DFT results

According to one-shot HSE06 on r2SCAN+rVV10 orbitals and geometries, a free-standing (101) film of 8 cation layers cut from monoclinic (P21/c) Hf0.5Zr0.5O2 (Hf and Zr in alternate planes, with 3 H2O taken up on each face per 41 Å² cell) (remark: the same calculation in r2SCAN+rVV10 missed its lab check) has a specific surface energy (mean of both faces, relative to the crystal and free H2O at 0 K) of 0.05 J/m^2 and an integral adsorption energy per H$_2$O, starting from the uncovered film (negative for exothermic uptake) of -1.353 eV.
According to HSE06 on r2SCAN+rVV10 geometries, an isolated slab with 6 metal-atom layers built from bulk P42/nmc HfO$_2$ in the (001) orientation (indexed with a = 3.6 Å, b = 3.6 Å, c = 5.2 Å, clean slab biaxially strained by -3%) (remark: not checked against measurements; it may have no barrier to the lower form; only metastable) has a specific surface energy (mean of both faces, relative to the equally strained crystal) of 1.23 J/m^2, an energy above the unstrained bulk P21/c phase of 582.7 meV per cation and an absolute difference in E$_{vac}$ between the top and bottom surfaces of 0.00 eV.
At the PBEsol on r2SCAN+rVV10 geometries level, an isolated ZnO(110) slab of 10 cation planes built from the B1 (Fm-3m) phase (2×2 supercell, 3 HF adsorbed on each surface per 51 Å² cell) (remark: not checked against measurements) shows a specific surface energy (mean of both faces, relative to the crystal and free HF at 0 K) of -0.41 J/m^2, a 0 K formation energy E$_{form}$ relative to wurtzite bulk (P63mc) and HF(g) of 160.4 meV per cation, a parent bulk energy referenced to wurtzite (P63mc) of 226.5 meV per cation and an integral adsorption energy per HF, starting from the uncovered film (negative for exothermic uptake) of -2.158 eV.
At the one-shot HSE06 on r2SCAN+rVV10 orbitals and geometries level, a vacuum-separated ZrO$_2$ (210) slab containing 12 cation planes and constructed from the antipolar orthorhombic structure (space group Pbca) (Miller indices referred to a 10.1 × 5.3 × 5.1 Å cell, clean surface) (remark: not checked against measurements) shows a specific surface energy (mean of both faces) of 1.51 J/m^2, an energy above the bulk monoclinic (P21/c) polymorph of 344.5 meV per cation and a bulk energy of the parent phase with respect to monoclinic P21/c bulk of 54.5 meV per cation.
According to r2SCAN on r2SCAN+rVV10 geometries, a free-standing (010) film of 6 cation layers cut from brookite (Pbca) TiO2 (indexed on a 9.2 × 5.4 × 5.1 Å cell, with 2 H2O taken up on each face per 47 Å² cell) (remark: the same calculation in r2SCAN+rVV10 missed its lab check) has a specific surface energy (mean of both faces, relative to the crystal and free H2O at 0 K) of 0.23 J/m^2 and an integral adsorption energy per H$_2$O, starting from the uncovered film (negative for exothermic uptake) of -1.215 eV.
At the HSE06 on r2SCAN+rVV10 geometries level, a substrate-free (0001) slab of 4 cation planes cut from hexagonal La$_2$O$_3$ (space group P-3m1) (indexed with a = 3.9 Å, b = 3.9 Å, c = 6.1 Å, clean slab biaxially strained by -2%) (remark: not checked against measurements) shows a specific surface energy (mean of both faces, relative to the equally strained crystal) of 0.63 J/m^2, an energy relative to the bulk hexagonal (P-3m1) phase without strain of 269.2 meV per cation, an energy of the equally strained crystal that it was cut from relative to the bulk hexagonal (P-3m1) phase without strain of 18.1 meV per cation and an absolute difference in E$_{vac}$ between the top and bottom surfaces of 0.00 eV.